When Mo incorporated on the Al sublattice (MoAl) in wurtzite aluminium nitride in P6$_{3}$mc is calculated with DFT-HSE06, the distance from the Mo atom to its nearest neighbour, N (charge 0) is 2.04 Å, the displacement of the Mo atom from the lattice site (charge 0) is 0.15 Å, the distance from the Mo atom to its nearest neighbour, N (charge -1) is 2.09 Å, the displacement of the Mo atom from the lattice site (charge -1) is 0.11 Å, the distance from the Mo atom to its nearest neighbour, N (charge -2) is 2.16 Å and the displacement of the Mo atom from the lattice site (charge -2) is 0.19 Å.

We ran DD-RSH-CAM on Mo incorporated on the In sublattice (MoIn) in InAl$_{7}$N$_{8}$ in Cm (alloy with ordered site occupancies) and found that its distance from the Mo atom to its nearest neighbour, N (charge +3) is 1.84 Å, its displacement of the Mo atom from the lattice site (charge +3) is 0.04 Å, its distance from the Mo atom to its nearest neighbour, N (charge +2) is 1.89 Å, its displacement of the Mo atom from the lattice site (charge +2) is 0.06 Å, its distance from the Mo atom to its nearest neighbour, N (charge +1) is 1.95 Å and its displacement of the Mo atom from the lattice site (charge +1) is 0.09 Å.

We ran DFT-r2SCAN on Mo incorporated on the In sublattice (MoIn) in hexagonal indium mononitride and found that its distance from the Mo atom to its nearest neighbour, N (charge +3) is 1.88 Å and its displacement of the Mo atom from the lattice site (charge +3) is 0.01 Å.

We ran DFT-r2SCAN on Mo in an interstitial position ($\mathrm{Mo_{i}}$) in boron nitride in F$\bar{4}$3m and found that its distance from the Mo atom to its nearest neighbour, N (charge +3) is 1.83 Å, its distance from the Mo atom to its nearest neighbour, N (charge +2) is 1.86 Å, its distance from the Mo atom to its nearest neighbour, B (charge +1) is 1.88 Å, its distance from the Mo atom to its nearest neighbour, B (charge 0) is 1.88 Å and its distance from the Mo atom to its nearest neighbour, B (charge -2) is 1.88 Å.

When Mo incorporated on the B sublattice (MoB) in Al$_{7}$BN$_{8}$ in Cm (alloy with ordered site occupancies) is calculated with DD-RSH-CAM, the distance from the Mo atom to its nearest neighbour, N (charge +3) is 1.85 Å, the displacement of the Mo atom from the lattice site (charge +3) is 0.11 Å, the distance from the Mo atom to its nearest neighbour, N (charge +2) is 1.88 Å, the displacement of the Mo atom from the lattice site (charge +2) is 0.18 Å, the distance from the Mo atom to its nearest neighbour, N (charge +1) is 1.98 Å and the displacement of the Mo atom from the lattice site (charge +1) is 0.25 Å.

When Mo incorporated on the Y sublattice (MoY) in YAl$_{3}$N$_{4}$ in Cm (alloy with ordered site occupancies) is calculated with DFT-HSE06, the distance from the Mo atom to its nearest neighbour, N (charge +3) is 1.82 Å, the displacement of the Mo atom from the lattice site (charge +3) is 0.04 Å, the distance from the Mo atom to its nearest neighbour, N (charge +2) is 1.87 Å, the displacement of the Mo atom from the lattice site (charge +2) is 0.02 Å, the distance from the Mo atom to its nearest neighbour, N (charge +1) is 1.96 Å and the displacement of the Mo atom from the lattice site (charge +1) is 0.12 Å.

When interstitial Mo in Ta3N5 in Cmcm is calculated with DD-RSH-CAM, the distance from the Mo atom to its nearest neighbour, N (charge +6) is 1.92 Å, the distance from the Mo atom to its nearest neighbour, N (charge +5) is 2.11 Å, the distance from the Mo atom to its nearest neighbour, N (charge +4) is 2.16 Å, the distance from the Mo atom to its nearest neighbour, N (charge +2) is 2.20 Å, the distance from the Mo atom to its nearest neighbour, N (charge +1) is 2.14 Å and the distance from the Mo atom to its nearest neighbour, N (charge 0) is 2.14 Å.

We ran DD-RSH-CAM on Mo on Ga's site in wurtzite GaN in P63mc and found that its distance from the Mo atom to its nearest neighbour, N (charge +3) is 1.84 Å, its displacement of the Mo atom from the lattice site (charge +3) is 0.03 Å, its distance from the Mo atom to its nearest neighbour, N (charge +2) is 1.90 Å, its displacement of the Mo atom from the lattice site (charge +2) is 0.05 Å, its distance from the Mo atom to its nearest neighbour, N (charge +1) is 1.96 Å and its displacement of the Mo atom from the lattice site (charge +1) is 0.07 Å.